Calculated properties

Calculations on cyclo[CCCHCHCH] adsorbed on Ni-terminated δ-Ni2Si(100) (axes b < a < c) with rev-vdW-DF2 yield a d(C_ads–Si_surf), shortest of 1.89 Å, a d(C_ads–Ni_surf), shortest of 2.12 Å, a maximum C-C bond length within the adsorbate of 1.49 Å and an internal C-H bond length of the adsorbate of 1.09 Å.

With rev-vdW-DF2, we obtain for CH3CH2CH adsorbed on Si-terminated TaSi2(10-12) a d(C_ads–Si_surf), shortest of 1.91 Å, a d(C_ads–Ta_surf), shortest of 2.54 Å, a d(H_ads–Ta_surf), shortest of 2.10 Å, a maximum C-H bond length within the adsorbate of 1.15 Å and a maximum C-C bond length within the adsorbate of 1.55 Å.

With rev-vdW-DF2, we obtain for CH3NCH(ads) on TiSi(210) (Si-term., b < c < a) a d(C_ads–Si_surf), shortest of 1.85 Å, a d(C_ads–Ti_surf), shortest of 2.23 Å, a d(N_ads–Ti_surf), shortest of 2.11 Å, an internal C-H bond length of the adsorbate of 1.10 Å and a maximum C-N bond length within the adsorbate of 1.47 Å.

With rev-vdW-DF2, we obtain for CHCC adsorbed on Si-terminated C49-TiSi2(021) (axes a < c < b) a d(C_ads–Si_surf), shortest of 1.84 Å, a d(C_ads–Ti_surf), shortest of 2.25 Å, a maximum C-C bond length within the adsorbate of 1.34 Å and an internal C-H bond length of the adsorbate of 1.09 Å.

With rev-vdW-DF2, we obtain for surface-bound COH on silicon-terminated tetragonal WSi2(112) a d(C_ads–Si_surf), shortest of 1.86 Å, a d(C_ads–W_surf), shortest of 2.31 Å, an internal C-O bond length of the adsorbate of 1.39 Å and an internal O-H bond length of the adsorbate of 0.98 Å.

With rev-vdW-DF2, we obtain for C2H2 adspecies on the Si termination of Mo5Si3(110) a d(C_ads–Si_surf), shortest of 1.86 Å, a d(C_ads–Mo_surf), shortest of 2.43 Å, a maximum C-H bond length within the adsorbate of 1.10 Å and a C–C bond length in the adsorbate of 1.40 Å.

Calculations on cyclo[C(CHCH3)CCCHCH]* on Si-terminated NiSi2(111) with rev-vdW-DF2 yield a d(C_ads–Si_surf), shortest of 1.87 Å, a d(C_ads–Ni_surf), shortest of 2.14 Å and a maximum C-C bond length within the adsorbate of 1.53 Å.

With rev-vdW-DF2, we obtain for the CH3CH(CH3)NCHCHNC(CH2)CH3 adsorbate on the Ni/Si-terminated NiSi(111) facet a d(C_ads–Si_surf), shortest of 1.92 Å, a d(N_ads–Si_surf), shortest of 1.77 Å, a maximum C-C bond length within the adsorbate of 1.55 Å and a maximum C-N bond length within the adsorbate of 1.51 Å.

Calculations on the HCHO adsorbate on the Co/Si-terminated CoSi2(110) facet with rev-vdW-DF2 yield a d(C_ads–Si_surf), shortest of 1.94 Å, a d(O_ads–Si_surf), shortest of 1.68 Å, an internal C-H bond length of the adsorbate of 1.10 Å and an internal C-O bond length of the adsorbate of 1.43 Å.

Calculations on CHCHCCH adsorbed on Si-terminated IrSi(011) (axes b < a < c) with rev-vdW-DF2 yield a d(C_ads–Si_surf), shortest of 1.86 Å, a d(C_ads–Ir_surf), shortest of 2.08 Å, a maximum C-H bond length within the adsorbate of 1.10 Å and a maximum C-C bond length within the adsorbate of 1.46 Å.

Calculations on CH2CCHCCH2 adsorbed on Si-terminated PtSi(011) (axes b < a < c) with rev-vdW-DF2 yield a d(C_ads–Si_surf), shortest of 1.89 Å, a d(C_ads–Pt_surf), shortest of 2.17 Å and a maximum C-C bond length within the adsorbate of 1.52 Å.

Calculations on the CH3CHCH2–MoSi2(110) adsorption system (tetragonal substrate, molybdenum/silicon surface termination) with rev-vdW-DF2 yield a d(C_ads–Si_surf), shortest of 1.95 Å, a d(C_ads–Mo_surf), shortest of 2.62 Å, a d(H_ads–Mo_surf), shortest of 2.07 Å, a maximum C-H bond length within the adsorbate of 1.16 Å and a maximum C-C bond length within the adsorbate of 1.53 Å.